Computed values

crystal & symmetry & functional & result \\
\hline
CrSbS₃ & Pnma & HSE06 & magnetic moment 0.60 μB/atom \\
ScCr₂W₃ & Cm & r2SCAN & volume 15.0 Å³/atom \\